Calculated properties

r2SCAN gives tetragonal PtSi2V2 (P4/mbm) an electric field gradient (EFG) Vzz at silicon nuclei of 1.15 ×10²¹ V/m² and a η of the EFG at Si of 0.70.
r2SCAN gives orthorhombic AuC2Ti4 (Cmcm) an electric field gradient (EFG) Vzz at gold nuclei of 25.7 ×10²¹ V/m², a η of the EFG at Au of 0.57, a size of the Au NMR quadrupolar coupling CQ of 341 MHz and a highest pure quadrupole resonance frequency of gold of 179 MHz.
r²SCAN+rVV10 gives tetragonal HgLi3Sb4Sr2 (P-4m2) an electric field gradient (EFG) Vzz at mercury nuclei of -1.09 ×10²¹ V/m² and a η of the EFG at Hg of 0.00.
r2SCAN gives orthorhombic AgPd14Pt (Amm2) an electric field gradient (EFG) Vzz at platinum nuclei of -4.87 ×10²¹ V/m² and a η of the EFG at Pt of 0.30.
r2SCAN gives YAuSn (P63mc) an electric field gradient (EFG) Vzz at gold nuclei of 3.89 ×10²¹ V/m², a η of the EFG at Au of 0.00, a size of the Au NMR quadrupolar coupling CQ of 51.5 MHz and a highest pure quadrupole resonance frequency of gold of 25.8 MHz.
r2SCAN gives hexagonal Mg2Pt3Sr (P6/mmm) an electric field gradient (EFG) Vzz at platinum nuclei of -26.8 ×10²¹ V/m² and a η of the EFG at Pt of 0.77.
r²SCAN+U predicts that HgMn4Cl8 (C2/m) has an electric field gradient (EFG) Vzz at mercury nuclei of -3.17 ×10²¹ V/m², a η of the EFG at Hg of 0.02, a size of the Hg NMR quadrupolar coupling CQ of 29.6 MHz and a highest pure quadrupole resonance frequency of mercury of 14.8 MHz.
r²SCAN+rVV10 gives trigonal AgHg2I6Pa (P-3m1) an electric field gradient (EFG) Vzz at mercury nuclei of 1.32 ×10²¹ V/m², a η of the EFG at Hg of 0.00, a size of the Hg NMR quadrupolar coupling CQ of 12.4 MHz and a highest pure quadrupole resonance frequency of mercury of 6.20 MHz.
r2SCAN predicts that tetragonal IrPd3Pt12 (P4/mmm) has an electric field gradient (EFG) Vzz at iridium nuclei of 2.21 ×10²¹ V/m², a η of the EFG at Ir of 0.00, a size of the Ir NMR quadrupolar coupling CQ of 43.6 MHz and a highest pure quadrupole resonance frequency of iridium of 21.8 MHz.
r2SCAN predicts that rhombohedral Ir2Ni15Y2 (R-3m) has an electric field gradient (EFG) Vzz at iridium nuclei of 7.00 ×10²¹ V/m², a η of the EFG at Ir of 0.00, a size of the Ir NMR quadrupolar coupling CQ of 138 MHz and a highest pure quadrupole resonance frequency of iridium of 69.1 MHz.
r2SCAN predicts that tetragonal Au4La5Sc4 (I4/m) has an electric field gradient (EFG) Vzz at scandium nuclei of 1.56 ×10²¹ V/m², a η of the EFG at Sc of 0.06, a size of the Sc NMR quadrupolar coupling CQ of 8.29 MHz, a highest pure quadrupole resonance frequency of scandium of 1.78 MHz, an electric field gradient (EFG) Vzz at gold nuclei of 24.8 ×10²¹ V/m² and a η of the EFG at Au of 0.94.
r2SCAN predicts that CaAu2O4 (I41/a) has an electric field gradient (EFG) Vzz at gold nuclei of 10.6 ×10²¹ V/m² and a η of the EFG at Au of 0.92.
r2SCAN predicts that orthorhombic Al3HfIr2NiZr2 (Amm2) has an electric field gradient (EFG) Vzz at hafnium nuclei of 16.8 ×10²¹ V/m², a size of the Hf NMR quadrupolar coupling CQ of 1369 MHz and a highest pure quadrupole resonance frequency of hafnium of 293 MHz.
r2SCAN gives tetragonal CuPtZn2 (P4/mmm) an electric field gradient (EFG) Vzz at platinum nuclei of 6.40 ×10²¹ V/m² and a η of the EFG at Pt of 0.00.
r2SCAN predicts that tetragonal NiPdPtTi (I-4m2) has an electric field gradient (EFG) Vzz at nickel nuclei of 0.23 ×10²¹ V/m².
r²SCAN+U predicts that monoclinic IrO6PuRb (C2/m) has an electric field gradient (EFG) Vzz at iridium nuclei of -13.3 ×10²¹ V/m² and a η of the EFG at Ir of 0.35.
r2SCAN predicts that orthorhombic HfNiPdPt (Pmmm) has an electric field gradient (EFG) Vzz at platinum nuclei of -14.6 ×10²¹ V/m² and a η of the EFG at Pt of 0.30.
r2SCAN gives orthorhombic Mo2PtRh (Pmm2) an electric field gradient (EFG) Vzz at platinum nuclei of 11.2 ×10²¹ V/m² and a η of the EFG at Pt of 0.12.
r2SCAN gives ErPt2Si (Pnma) an electric field gradient (EFG) Vzz at platinum nuclei of -16.7 ×10²¹ V/m², a η of the EFG at Pt of 0.40 and a η of the EFG at Si of 0.24.
r2SCAN gives orthorhombic Ca2LaPd (Cmcm) an electric field gradient (EFG) Vzz at calcium nuclei of -1.08 ×10²¹ V/m², a η of the EFG at Ca of 0.68, a size of the Ca NMR quadrupolar coupling CQ of 1.06 MHz, a highest pure quadrupole resonance frequency of calcium of 0.217 MHz, an electric field gradient (EFG) Vzz at lanthanum nuclei of 1.21 ×10²¹ V/m² and a η of the EFG at La of 0.09.
r2SCAN gives tetragonal BaCa2RhSr (P4/mmm) an electric field gradient (EFG) Vzz at barium nuclei of -1.24 ×10²¹ V/m², a size of the Ba NMR quadrupolar coupling CQ of 7.07 MHz and a highest pure quadrupole resonance frequency of barium of 3.53 MHz.
r2SCAN gives cubic CrIr3 (Pm-3m) an electric field gradient (EFG) Vzz at iridium nuclei of -4.28 ×10²¹ V/m², a η of the EFG at Ir of 0.00, a size of the Ir NMR quadrupolar coupling CQ of 84.5 MHz and a highest pure quadrupole resonance frequency of iridium of 42.2 MHz.
r2SCAN gives tetragonal Co5Ir4 (I4/mmm) an electric field gradient (EFG) Vzz at iridium nuclei of -1.66 ×10²¹ V/m², a η of the EFG at Ir of 0.50, a size of the Ir NMR quadrupolar coupling CQ of 32.8 MHz and a highest pure quadrupole resonance frequency of iridium of 17.0 MHz.
r2SCAN predicts that orthorhombic Ga2La3Ni3 (Cmcm) has an electric field gradient (EFG) Vzz at gallium nuclei of -4.19 ×10²¹ V/m², a η of the EFG at Ga of 0.92, a size of the Ga NMR quadrupolar coupling CQ of 17.3 MHz and a highest pure quadrupole resonance frequency of gallium of 9.81 MHz.